compound & symmetry & system & method & remark & result \\
\hline
K2NaLaF6 & I4/m & +0.75% biaxial strain parallel to (001) & DFT-r2SCAN & doubtful & hole mass (harmonic mean over directions) 4.143 m_e \\
Cd$_2$Pb$_3$SnS$_6$ & P3m1 & - & DFT-PBEsol & - & hole mass (harmonic mean over directions) 0.239 m_e; shear modulus (Hill average) 29.34 GPa; Young's modulus (Hill average) 76.85 GPa; elastic constant C11 101.8 GPa; elastic constant C12 47.55 GPa \\
beta-Zn2V2O7 & C2/m & - & DFT-r2SCAN & doubtful & hole mass (harmonic mean over directions) 2.397 m_e \\
cubic CaSiO3 perovskite & Pm-3m & -3% uniaxial strain along [001] & WC & - & hole mass (harmonic mean over directions) 0.870 m_e; energy relative to the unstrained cell 7.934 meV/atom; uniaxial stress, positive in tension -9.711 GPa \\
SrCuOF & P4/nmm & - & DFT-HSE06 & doubtful & hole mass (harmonic mean over directions) 3.013 m_e \\
Ga$_4$Al$_3$As$_7$ & R3 & at 4 GPa & DFT-r2SCAN & - & hole mass (harmonic mean over directions) 0.206 m_e \\
Ag$_2$VPO$_6$ & C2/m & +1% biaxial strain in the (100) plane & HLE17 & - & hole mass (harmonic mean over directions) 3.744 m_e \\
MnC18N5H16O4 & P-1, triclinic & uniaxial [001] strain of +3% & DFT-HSE06 & doubtful & hole mass (harmonic mean over directions) 1.874 m_e \\
Cs$_2$TlCl$_5$ & I4mm & +0.75% uniaxial strain along [110] & HLE16 & - & hole mass (harmonic mean over directions) 3.563 m_e \\
SiS2 & C2/m & - & DFT-PBEsol & doubtful & hole mass (harmonic mean over directions) 0.408 m_e \\
SnS$_2$O$_8$ & C2/m & at 2 GPa & DFT (LDA) & doubtful & hole mass (harmonic mean over directions) 5.284 m_e \\
Ba2SrTi3O9 & Cm & +1.5% shear strain between [001] and [100] & DFT-PBEsol & doubtful & hole mass (harmonic mean over directions) 1.307 m_e \\
Cd$_2$Mg$_4$Se$_3$Te$_3$ & P3m1 & - & MS-B86bl & - & hole mass (harmonic mean over directions) 0.376 m_e \\
Mg$_2$Al$_2$Se$_5$ & P-3m1 & at 1 GPa & rev-vdW-DF2 & - & hole mass (harmonic mean over directions) 0.599 m_e \\
Ba$_2$Ag$_4$Sn$_2$SeS$_5$Te$_2$ & P1 & - & vdW-DF & - & hole mass (harmonic mean over directions) 0.497 m_e \\
C$_6$I$_6$ (hexaiodobenzene) & P2$_1$/c & -1.5% biaxial strain in the (001) plane & rVV10 & - & hole mass (harmonic mean over directions) 1.099 m_e; energy relative to the unstrained cell 1.369 meV/atom; mean in-plane stress, positive in tension -0.614 GPa \\
Ga$_2$Se$_2$Te & I4$_1$md & - & DFT-r2SCAN & - & hole mass (harmonic mean over directions) 0.484 m_e \\
HfPtS$_3$Te & P3m1 & +4.5% uniaxial strain along [0001], other dimensions held & TPSS & doubtful & hole mass (harmonic mean over directions) 2.632 m_e \\
LiNbO3-type magnesium titanate & - & +2.25% uniaxial strain along [1-100] & DFT (LDA) & - & hole mass (harmonic mean over directions) 1.934 m_e \\
Ge$_2$H$_{12}$B$_2$N$_2$ & P2$_1$/c & - & rVV10 & doubtful & hole mass (harmonic mean over directions) 1.573 m_e \\
Li$_2$HCl & R-3m & +3% biaxial strain in the (0001) plane & DFT-PBEsol & - & hole mass (harmonic mean over directions) 0.760 m_e; energy relative to the unstrained cell 4.797 meV/atom; mean in-plane stress, positive in tension 2.363 GPa \\
CO$_2$ (carbon dioxide) & P4$_2$/mnm & at 2 GPa & GLLB-SC & doubtful & hole mass (harmonic mean over directions) 2.895 m_e \\
Ba$_2$Al$_2$O$_5$ & P4/mmm & on the lattice of Ba2Sc2O5 & DFT-PBEsol & doubtful & hole mass (harmonic mean over directions) 1.049 m_e \\
Ge$_3$Cl$_8$ & F-43c & at 2 GPa & rVV10 & - & hole mass (harmonic mean over directions) 4.671 m_e \\